tetrafluorobenzene in P21/c, #14
functional: DFT (LDA)
electron effective mass: 2.14 electron masses

Sc3Cu4Si4 in Immm, #71
functional: DFT-PBEsol
formation energy: -0.7 eV per atom